Computed values

crystal	symmetry	system	functional	remark	result
an extra Zn atom in amorphous Zr2Al2O7	-	charge +1, Fermi level at mid-gap, mean over cells' lowest sites	r²SCAN	not checked against measurements; a learned potential made the glass; charge or spin leaves the guest in some cells	solution energy (against bulk Zn) 1.12 eV; solution energy (against a free Zn atom) -0.35 eV
orthorhombic TiSi2 (titanium silicide)	Cmcm, No. 63	W_Si defect, most favorable crystallographically distinct site	RPBE on r2SCAN geometries	not checked against measurements	solution energy (against bulk W and bulk Si) 1.70 eV
tetragonal WSi2 (tungsten silicide)	I4/mmm, No. 139	H bound to the W vacancy, H coordinated by 1 Si, vacancy formation energy included, H referenced to H2 gas and removed W to elemental W	r2SCAN+rVV10 on rescaled r2SCAN geometries	not checked against measurements; vacancy energies converge slowly with the cell's size in this crystal	solution energy (without zero-point energy) 3.98 eV; solution energy (with zero-point energy from r2SCAN) 4.03 eV
cubic CoSi2 (cobalt silicide)	Fm-3m, No. 225	Bi_Co defect	RPBE on r2SCAN geometries	not checked against measurements	solution energy (against bulk Bi and bulk Co) 5.02 eV
TaN (tantalum nitride)	P-6m2	substitutional gold on the nitrogen site	RPBE on r2SCAN geometries	not checked against measurements; may not be converged with the cell's size	solution energy (against bulk Au and N2) 10.90 eV
single interstitial La atom in a-MgSiO3	-	q = +3, E_F = E_g/2 above the VBM, average of the lowest-energy sites of all cells	r2SCAN+rVV10 on r2SCAN geometries	not checked against measurements; a learned potential made the glass	solution energy (against bulk La) -4.88 eV; solution energy (against a free La atom) -9.10 eV
Ti2AlC	P63/mmc	Ir on C's site	r²SCAN	not checked against measurements	solution energy (against bulk Ir and diamond) 5.15 eV
amorphous Si44O66 (SiOₓ, x = 1.5)	-	one HF molecule, most stable site in a single supercell, center 2.51 Å from the nearest unperturbed host atom, shortest guest–host distance d(H–O) = 1.59 Å	rev-vdW-DF2 on r2SCAN+rVV10 geometries	not checked against measurements; the glass is a bond-switching model	solution energy (from the free gas, negative if bound) -0.44 eV
orthorhombic IrSi (iridium silicide)	Pnma, No. 62	Au_Ir defect, chemical potentials bounded by the elemental phases or spontaneous vacancy formation, competing compounds not considered	optB86b-vdW on r2SCAN geometries	not checked against measurements	solution energy (Ir-rich, Au from bulk Au) 0.94 eV; solution energy (Si-rich, Au from bulk Au) -0.35 eV
hexagonal Ti	P63/mmc, No. 194	Ni_Ti defect	optB86b-vdW on r2SCAN geometries	not checked against measurements	solution energy (against bulk Ni) -0.14 eV
Pd2Si	P-62m	Re on Si's site, the lowest of the inequivalent sites, rich limits set by the pure elements or spontaneous vacancies, ignoring other compounds	r²SCAN	not checked against measurements	solution energy (Pd-rich, Re from bulk Re) 2.23 eV; solution energy (Si-rich, Re from bulk Re) 4.30 eV
cubic AuAl2 intermetallic	Fm-3m, No. 225	Br bound to the Al vacancy, 4 Au and 6 Al around Br, counting Al vacancy formation relative to pure Al, Br supplied by HBr with loss of H2	RPBE on rescaled r2SCAN geometries	not checked against measurements	solution energy (without zero-point energy) 2.88 eV; solution energy (with zero-point energy from r2SCAN) 2.88 eV
cubic IrAl intermetallic	Pm-3m, No. 221	vanadium incorporated on the Al sublattice	optB86b-vdW on r2SCAN geometries	not checked against measurements	solution energy (against bulk V and bulk Al) 1.58 eV
orthorhombic TiSi (titanium silicide)	Pnma, No. 62	Ge_i defect	RPBE on r2SCAN geometries	not checked against measurements; it pushes an atom of Si off its site	solution energy (against bulk Ge) 4.09 eV
tetragonal CuAl2 intermetallic	I4/mcm, No. 140	vanadium incorporated on the Cu sublattice	r²SCAN	not checked against measurements	solution energy (against bulk V and bulk Cu) 1.12 eV
cubic ZrN (zirconium nitride)	Fm-3m, No. 225	Re_i defect	PBEsol on r2SCAN geometries	not checked against measurements	solution energy (against bulk Re) 10.22 eV
hexagonal Ta2AlC (tantalum aluminum carbide)	P63/mmc, No. 194	Cd_i defect	r²SCAN	not checked against measurements; it pushes an atom of Al off its site	solution energy (against bulk Cd) 3.18 eV
cubic HfN (hafnium nitride)	Fm-3m, No. 225	Be_N defect, chemical potentials bounded by the elemental phases or spontaneous vacancy formation, competing compounds not considered	PBEsol on r2SCAN geometries	not checked against measurements	solution energy (Hf-rich, Be from bulk Be) 1.36 eV; solution energy (N-rich, Be from bulk Be) 3.25 eV
a-As2Se3	-	one CH4 molecule, most stable site in a single supercell, center 2.57 Å from the nearest unperturbed host atom, shortest guest–host distance d(H–Se) = 2.80 Å	r2SCAN+rVV10	not checked against measurements; a learned potential made the glass	solution energy (from the free gas, negative if bound) -0.06 eV; zero-point correction to the solution energy 0.05 eV
an extra Ni atom in densified amorphous SiO2	-	charge -1, Fermi level at mid-gap, mean over cells' lowest sites	DD-PBE0 on r2SCAN geometries	not checked against measurements; the glass is a bond-switching model	solution energy (against a free Ni atom) 1.70 eV
a-Al2O3	-	one triplet O2 molecule, most stable site in a single supercell, center 2.36 Å from the nearest unperturbed host atom, shortest guest–host distance d(O–Al) = 2.37 Å	PBE0-D3(BJ) on r2SCAN+rVV10 geometries	not checked against measurements; a learned potential made the glass; the search can miss sites where the gas takes an electron or reacts	solution energy (from the free gas, negative if bound) 0.68 eV
Si-rich a-SiN:H with 13 at.% H (Si52N56H16 model)	-	one He atom, most stable site in a single supercell, center 2.48 Å from the nearest unperturbed host atom, shortest guest–host distance d(He–H) = 2.51 Å	r2SCAN on r2SCAN+rVV10 geometries	not checked against measurements; the glass is a bond-switching model	solution energy (from the free gas, negative if bound) 0.02 eV
hexagonal V2AlC (vanadium aluminum carbide)	P63/mmc, No. 194	Ga_V defect	RPBE on r2SCAN geometries	not checked against measurements	solution energy (against bulk Ga and bulk V) 2.87 eV
cubic RuAl intermetallic	Pm-3m, No. 221	Sc_Al defect	RPBE on r2SCAN geometries	not checked against measurements	solution energy (against bulk Sc and bulk Al) 0.37 eV
cubic Al3Sc intermetallic	Pm-3m, No. 221	Os_Al defect	r²SCAN	not checked against measurements	solution energy (against bulk Os and bulk Al) -0.23 eV
tetragonal TiAl3 intermetallic	I4/mmm, No. 139	Cr_Ti defect, chemical potentials bounded by the elemental phases or spontaneous vacancy formation, competing compounds not considered	optB86b-vdW on r2SCAN geometries	not checked against measurements	solution energy (Ti-rich, Cr from bulk Cr) 1.19 eV; solution energy (Al-rich, Cr from bulk Cr) -0.42 eV
an extra Pt atom in amorphous Ru46W28N26	-	relaxed from the largest voids, mean over sites	PBEsol on r2SCAN geometries	not checked against measurements; a learned potential made the glass; an estimate, as the glass settled further at some sites	solution energy (against bulk Pt) 0.45 eV
hexagonal TaB2 (tantalum boride)	P6/mmm, No. 191	Fe_B defect	r²SCAN	not checked against measurements; the ideal crystal is unstable in this method	solution energy (against bulk Fe and bulk B) 0.53 eV
hexagonal TiB2 (titanium boride)	P6/mmm, No. 191	C bound to the B vacancy, C coordinated by 3 B, vacancy formation energy included, referenced to diamond and elemental B	PBEsol on rescaled r2SCAN geometries	not checked against measurements	solution energy (without zero-point energy) 1.36 eV
cubic RuSi (ruthenium silicide)	Pm-3m, No. 221	Pt_Ru defect, chemical potentials bounded by the elemental phases or spontaneous vacancy formation, competing compounds not considered	optB86b-vdW on r2SCAN geometries	not checked against measurements; may not be converged with the cell's size	solution energy (Ru-rich, Pt from bulk Pt) 0.66 eV; solution energy (Si-rich, Pt from bulk Pt) 0.06 eV
cubic OsAl intermetallic	Pm-3m, No. 221	P bound to the Os vacancy, 7 Os and 4 Al neighbouring P, after migration of one Al from its own sublattice to that of Os, energy to create the vacancy included, P supplied by PH3 liberating H2, Os removed to a pure Os reservoir	RPBE on rescaled r2SCAN geometries	not checked against measurements	solution energy (without zero-point energy) 0.56 eV; solution energy (with zero-point energy from r2SCAN) 0.38 eV
a-TiSi2O6	-	one Xe atom, most stable site in a single supercell, center 3.24 Å from the nearest unperturbed host atom, shortest guest–host distance d(Xe–O) = 3.39 Å	PBE0-D3(BJ) on r2SCAN+rVV10 geometries	not checked against measurements; a learned potential made the glass; bonds of the glass change	solution energy (from the free gas, negative if bound) -0.23 eV